Q: What does r2SCAN meta-GGA give for Nb5CuSn3 [P6_3/mcm]?
A: The magnetic moment is 0.00 μB per atom.

Task: estimate the HSE06 hybrid DFT result for Li2SrCl4 [I-4].
Answer: calculated least direct gap 6.93 eV and calculated band gap with spin-orbit coupling 6.73 eV

Task: estimate the r2SCAN meta-GGA result for Zr2Fe3Ge [P6_3/mmc].
Answer: bulk modulus 135 GPa

Task: estimate the r2SCAN meta-GGA result for MoP2 [Cmc2_1].
Answer: volume 14.8 Å³ per atom

Q: What does r2SCAN+rVV10 give for CuAlTe2 [I-42d]?
A: The formation energy is -0.40 eV per atom.

Task: estimate the r2SCAN meta-GGA result for LaCu4Si3 [P4/mmm].
Answer: formation energy -0.36 eV per atom

Task: estimate the derived from the RPA on the spins' coupling (on r2SCAN+U's orbitals) result for Mn2FeSbO6 [R3].
Answer: lead of the best antiparallel order over parallel spins by the RPA 88 meV per magnetic atom

Q: What does r2SCAN meta-GGA give for the (001) surface of KWSbO6 [Ima2] (remark: may be polar)?
A: The surface energy is 1.10 J/m².